First-principles data

A Zn atom (neighbours O at 1.88, 1.95 and 1.97 Å; nearest metal Ga at 2.98 Å; 1.95 Å from the defect) at an O vacancy (charge +1; the missing O was bonded to 2 In and 1 Zn; nearest metals Zn at 1.9 Å, In at 2.2 Å, In at 2.5 Å, Zn at 2.8 Å and Zn at 3.1 Å) in amorphous phase of InGaZnO₄ (270 K/ps quench) was studied in HSE06 on r2SCAN geometries (remark: not checked against measurements; a learned potential made the glass; the isotropic part lacks core polarization; this form is never the stable one in HSE06), where its isotropic ⁶⁷Zn hyperfine coupling equals 121 MHz, its principal ⁶⁷Zn hyperfine value (smallest in size) equals 115 MHz, its principal ⁶⁷Zn hyperfine value (middle in size) equals 115 MHz and its principal ⁶⁷Zn hyperfine value (largest in size) equals 134 MHz.